| Formula | Symmetry | System | Theory | Remark | Result |
|---|---|---|---|---|---|
| gaseous TiCpH⁻ | - | quartet, anion of: (cyclopentadienyl)hydridotitanium | ωB97X-D3(BJ) | a ground state's spin is unsure; more diffuse functions might bind the anion more | Ti-C distance (center to ligand) 2.361 Å; Ti-H distance (center to ligand) 1.921 Å; Cp-Ti-H angle 180 degrees |
| gaseous TiMeF3⁺ | - | doublet, cation of: trifluoro(methyl)titanium | ωB97X-D3(BJ) | - | Ti-C distance 2.357 Å; Ti-F distance (center to ligand) 1.707 Å; smallest C-Ti-F angle 103 degrees; largest C-Ti-F angle 104 degrees; F-Ti-F angle 115 degrees |
| the gas-phase ligand exchange Ti(CH3)Cl3 + Si2H6 → TiHCl3 + CH3SiH2SiH3 | - | - | ωB97X-D3(BJ) | - | Ti-C distance (reacting bond in the first reactant) 2.01 Å; Ti-C Mayer bond order (reacting bond in the first reactant) 1.20; Hirshfeld charge on the Ti in the first reactant 0.45 e; Si-H distance (reacting bond in the second reactant) 1.49 Å; Si-H Mayer bond order (reacting bond in the second reactant) 0.95; Hirshfeld charge on the Si at the reaction site in the second reactant 0.2 e |
| cubic molybdenum | Im-3m | substitutional-interstitial Ti-C pair (Ti on the Mo site), 108 atoms in the defect-free supercell | DFT-r2SCAN | - | Ti-C distance (in the most stable configuration found) 1.93 Å |
| TS of the protolysis Ti(CH3)Cl3(g) + HCl(g) → TiCl4(g) + CH4(g) | - | singlet PES | ωB97X-D3(BJ) | - | Ti-C distance (breaking bond) 2.17 Å; Ti-C Mayer bond order (breaking bond) 0.91; H-Cl distance (breaking bond) 1.42 Å; H-Cl Mayer bond order (breaking bond) 0.63; Ti-Cl distance (forming bond) 2.61 Å; Ti-Cl Mayer bond order (forming bond) 0.51 |
| gas-phase ligand-exchange reaction Ti(CH3)Cl3 + SiH2Cl2 → TiCl4 + SiH2ClCH3 | - | - | ωB97X-D3(BJ) | - | Ti-C distance (reacting bond in the first reactant) 2.01 Å; Ti-C Mayer bond order (reacting bond in the first reactant) 1.20; Hirshfeld charge on the Ti in the first reactant 0.45 e; Si-Cl distance (reacting bond in the second reactant) 2.04 Å; Si-Cl Mayer bond order (reacting bond in the second reactant) 1.18; Hirshfeld charge on the Si in the second reactant 0.35 e |
| gaseous Ti(vinyl)(OMe)3 | - | name: trimethoxo(vinyl)titanium | ωB97X-D3(BJ) | - | Ti-C distance (center to ligand) 2.074 Å; Ti-O distance (center to ligand) 1.783 Å; smallest C-Ti-O angle 106 degrees; largest C-Ti-O angle 107 degrees; smallest O-Ti-O angle 112 degrees; largest O-Ti-O angle 113 degrees |